First-principles data

LAK ΔSCF on r2SCAN geometries predicts that an O atom (neighbours In at 2.09 Å (which has 6 O), In at 2.09 Å (6 O), In at 2.19 Å (6 O); 2.58 Å from the defect) at interstitial H (charge -1; as H on metal; nearest metals Ga at 1.5 Å, In at 2.3 Å, In at 2.5 Å, In at 3.3 Å and Ga at 3.4 Å) in amorphous InGaO_x (In/Ga = 3/1) (remark: not checked against measurements; a learned potential made the glass; usually not the lowest form at this charge; includes a lasting rearrangement of the glass; without the cell's charged background, about 0.2 eV higher per unit of positive charge) has a ΔEB(O 1s) with respect to the pristine-film O average of -1.03 eV. rev-vdW-DF2//r2SCAN+rVV10 predicts that ClF3 on 1 ML H-capped Si(111) (one H atop each top Si) (molecularly adsorbed at 0.87 per nm²) (remark: not checked against measurements; at best metastable, as a reacted form is lower in r2SCAN+rVV10) has an adsorption energy E_ads (negative = exothermic) of -0.39 eV. optB88-vdW//r2SCAN+rVV10 gives an inhibitor layer of aniline (bound by aniline + OH* → C6H6N* + H2O) on a-HfO2 with a surface OH coverage of 6.7 per nm² (surface cell area 1.19 nm²) (remark: r2SCAN+rVV10 missed its lab check on layers' densities and losses; one patch of a glass that a learned potential made; the full layer is unfavourable at 200 °C and 100 Pa) a saturation coverage, until sites run out or further molecules gain over 0.6 eV less than the first of 4.2 molecules per nm². ωB97M(2)//PBE0-D3(BJ) gives the gas-phase reaction Ru(CO)4(NCMe) → Ru(CO)3(NCMe) + CO (NCMe: acetonitrile) (remark: this method missed its lab check) a bond dissociation enthalpy at 298 K of 115.0 kJ/mol. DD-r2SCAN gives molybdenum incorporated on the aluminum sublattice (MoAl) in alpha-Al2O3 (R-3c) (ground-state configuration in each charge state) (remark: the supercell may bias an open shell's anisotropy; not checked against measurements) a min eig(Pij), elastic dipole tensor, q = +1, EF − E_VBM = 0 (positive for expansion) of 11.3 eV, an intermediate principal value of the elastic dipole tensor (positive = expansive) for charge state +1, Fermi level at the VBM of 11.3 eV and a largest elastic dipole eigenvalue at charge +1, Fermi energy at the valence-band maximum (positive if the lattice expands) of 18.5 eV. harmonic transition-state theory on RPBE//rev-vdW-DF2 gives the reaction hfac* + O* → CF3C(O)CC(CF3)O* + OH* on Ir(111) (hfac: hexafluoroacetylacetonate) a common logarithm of the rate constant of the forward reaction in s⁻¹ per site, at 200 °C and unit coverages of 6.8, a common logarithm of the rate constant of the forward reaction in s⁻¹ per site, at 300 °C and unit coverages of 8.0, a common logarithm of the rate constant of the forward reaction in s⁻¹ per site, at 400 °C and unit coverages of 8.9 and a log10 of the reverse rate constant in s⁻¹ at 300 °C, per site at unit coverages of 5.2. r2SCAN+rVV10 gives a surface Ru atom (bonded to 9 Ru, and to 2 C of the adsorbate; level with the adsorbate-free surface's top heavy atom; one of 2 alike) beside the adsorbed product of the step aniline → NHPh* + H* (aniline dissociates at a bond to H) on uncovered (0001) face of ruthenium (adsorbed at an areal density of 0.99/nm²) (remark: the product may have lower forms) a minimum bond distance r_min(Ru–Ru) of 2.58 angstrom, a Ru-Ru bond length (max) of 2.79 angstrom, a minimum Ru–C bond distance to the adsorbed species of 2.14 angstrom and a longest Ru–C bond length to the adsorbate of 2.49 angstrom. r2SCAN+rVV10 gives the reaction O-H* + Zr(NMe2)4 → O-Zr(NMe2)3* + HNMe2 (first ligand exchange) on hydroxylated beta-Ga2O3 (010) surface with 5.8 terminal and 5.8 bridging OH groups per square nanometre (1.37 nm² supercell) (remark: not checked against measurements) a reaction energy ΔE, separated reactants → separated products, at the most favorable site found of -2.47 eV. B3LYP-D4/C-PCM predicts that the silicon nitride wet-etch step in which water, aided by H2SO4, cleaves the Si-N bond of the model cluster Si(NHSiH3)2(OH)-NHSiH3 in aqueous solution (reactants plus 3 explicit H2O, preformed etchant complex conc. 1 M, associative mechanism) (remark: this method missed its lab check; ωB97M-V's Si-N barriers are far below those from measured etch rates) has a rise in G at 25 °C evaluated between the same two points as the ωB97M-V barrier of 38.3 kJ/mol. HSE06 gives Bi on Hf's site in HfZrO4 (Cmmm) (remark: spin-orbit coupling matters here, and is left out; the host's gap may be too narrow; this method missed its lab check) a charge-state transition level (1+/1−) referenced to the VBM of 2.03 eV and a charge-state transition level (1+/1−) under the CBM of 3.29 eV. r2SCAN+rVV10 gives H2 adsorbed on clean NiAl(110) surface (surface cell area 0.92 nm²) a shortest adsorbate–surface H–Ni distance (H of the adsorbate, Ni of the surface) of 1.59 angstrom, a greatest lengthening of any hydrogen–hydrogen bond in the molecule upon adsorption of 18 % and a sum of the Bader net atomic charges over the adsorbed molecule of -0.07 e. LDA predicts that rock-salt MgO with 2 Be for Mg in 16 formula units (one quasi-random cell, stress-free, space group Cm, pseudocubic axes a ≤ b ≤ c) (remark: not checked against measurements) has a lattice parameter a of 4.135 angstrom, a lattice parameter b of 4.135 angstrom, a unit cell parameter c of 4.144 angstrom, a V_cell/Z of 17.71 Å3 and a max. cell-angle deviation from 90° of 0.5 deg.